First-principles data

crystal	space group	case	method	remark	lattice thermal conductivity at 300 K (with only the defect's mass change) [W/(m K)]
4H-carborundum	P6<sub>3</sub>mc	Ir<sub>Si</sub> defect, polytype 4H, site Si_h, q = +1, N<sub>def</sub> = 1E20 cm^-3, carrier scattering excluded, direction-averaged	PBEsol (partly with r2SCAN force constants) + T-matrix and Boltzmann transport	the same calculation in r2SCAN missed its lab check on dopants that give free carriers; from a small supercell, whose images affect the defect strongly; the force constants are rough	131